Computed values

## (110) ZnBa surface in #221, 16.9-Å-thick slab
GGA-PBEsol results
computed band gap: 0.00 eV

## hexagonal CsVCl3 in P63/mmc, (11-20) surface, 14.4 Å film
HSEsol results
remark: not the ground state
computed band gap: 2.66 eV

## aluminium selenide (Al2Se3) in #8
HSE06 results
computed band gap: 2.50 eV
experiment: Al2Se3 (defect wurtzite, P63mc): band gap = 3.1 eV (300 K)

## Lu2AlGaC2 in Pm
HSE06 results
computed band gap: 0.00 eV

## Au2NaK3As2 in #6
HSE06 results
computed band gap: 1.31 eV

## (11-20) Al2SrGe2O8 surface in #147, 8.0-Å-thick slab
GGA-PBEsol results
computed band gap: 1.68 eV

## Al3BP3As in Pmm2, (010) surface, 9.3 Å film
HSE06 results
computed band gap: 0.72 eV

## (0001) In3ZnAg3 surface in #194, 6.7-Å-thick slab
r2SCAN+D3(BJ)-ATM results
computed band gap: 0.00 eV

## (001) ZnBaCl4 surface in #60, 3.4-Å-thick slab
r2SCAN+D4 results
computed band gap: 5.34 eV

## Hf4ZrSe10 in C2/m
TM results
computed band gap: 0.53 eV

## TiZn in P4/mmm
PBEsol+DMFT results
computed band gap: 0.00 eV

## ZnAgCr4Te2Se6 in #160
HISS results
computed band gap: 0.00 eV

## Mg4Pt2Ga3 in C2/m, (100) surface, 13.6 Å film
HSE06 results
computed band gap: 0.00 eV

## (001) Pt4BaSi4 surface in #87, 4.6-Å-thick slab
HSE06 results
computed band gap: 0.00 eV

## CaMnF6 in C2/m, (100) surface, 11.7 Å film
HSE06 results
computed band gap: 5.05 eV

## AlRuTi4N2 in #187
r2SCAN+SOC results
computed band gap: 0.00 eV